Calculated properties

Within HSE06 on r²SCAN geometries, a Zn atom (bonded to 5 O at 1.89 to 2.42 Å) in amorphous mixed oxide of indium, gallium and zinc in the atomic proportions 3:2:1 (defect-free, quenched sample 1) (remark: such values missed their lab check; a learned potential made the glass) is found to have a ⁶⁷Zn quadrupolar coupling constant C_Q of -25.6 MHz.

Within BEEF-vdW on rescaled rev-vdW-DF2 geometries, Sb_Ru in the first atomic plane of stepped Ru(10-15) (remark: the same calculation in rev-vdW-DF2 missed its lab check on pure metals) is found to have a substitutional incorporation energy (Sb source: gaseous SbH3 minus 3/2 H2, Ru sink: crystalline Ru) of -3.82 eV and an impurity segregation energy, E(this site) − E(same site type 3.9 Å deep) of -3.21 eV.

the gas-phase reaction Ni(MeCp)2 + H2 → Ni(MeCp)H + MeCpH was studied in r²SCAN-D4//PBE0-D3(BJ) (remark: not checked against measurements; the saddle lies below the separated products; oxidative addition wasn't searched), where its one-step barrier height in enthalpy at 298 K with respect to the free reactants equals 135.8 kJ mol⁻¹.

Within transition-state theory on ωB97M-V//r²SCAN+rVV10, the reaction O-H* + SiCl4 → O-SiCl3* + HCl on methylated a-SiO2 representing SiOCH, with surface densities of 2.8 nm⁻² for Si-CH3 and 1.4 nm⁻² for OH (1.45 nm² cell, gas at 10 Pa) (remark: r2SCAN+rVV10 missed its lab check on sticking probabilities; one patch of a glass that a learned potential made; the slab may have a lower form) is found to have a log10 of the site-normalised net rate (s⁻¹) at 150 °C, parallel reactions not considered of -7.6, a log10 of the site-normalised net rate (s⁻¹) at 250 °C, parallel reactions not considered of -6.2, a log10 of the site-normalised net rate (s⁻¹) at 350 °C, parallel reactions not considered of -5.3 and a log10 of the site-normalised net rate (s⁻¹) at 450 °C, parallel reactions not considered of -4.6.